Q: What does r²SCANh give for Ba15MgTe8O40 in P1?
A: The theoretical Eg^dir is 4.02 eV, the theoretical energy gap including spin-orbit interaction is 4.02 eV, the density is 6.27 g cm⁻³ and the formation energy with respect to competing phases is 60 meV/atom.

Task: estimate the HSE06 hybrid DFT result for AgCuZnGeTe4 in I-4, #82.
Answer: theoretical Eg^dir 1.01 eV and theoretical energy gap including spin-orbit interaction 0.74 eV